Calculated properties

At the r2SCAN+rVV10 level, one O atom on free-standing graphene with a four-atom hole (one C and its three neighbours) whose 6 rim atoms each carry one H (remark: r2SCAN+rVV10 missed the one such barrier measured) shows a ΔE from the free atom to the saddle point for through-sheet diffusion of -1.75 eV, an energy relative to ½ O2 at the transition state for passing through of 1.06 eV and an energy at the transition state for passing through, with respect to adsorption on the pristine sheet of 0.04 eV.

At the r2SCAN molecular dynamics level, the recoil ejection of SO3 from the surface of monolayer of MoS2, then modified (S replaced by 2 O: 5.7 per nm²) (kick along the outward normal to the group SO3 as a whole with ligands that it shared with its neighbours, which has 1 S-O and 1 O-Mo bonds to the surface and whose S lies 0.71 Å below the highest atom, 1.40 nm² cell at 0 K, one trajectory after a recoil of 2.007 eV) (remark: may be off, as the trajectory didn't conserve energy well) shows an outward z-displacement of SO3 at time 29.04 fs of 0.530 Å, an outward z-displacement of SO3 at time 74.04 fs of 1.03 Å, an outward z-displacement of SO3 at time 122.04 fs of 1.51 Å, an outward z-displacement of SO3 at time 179.04 fs of 2.02 Å and an outward z-displacement of SO3 at time 236.04 fs of 2.52 Å.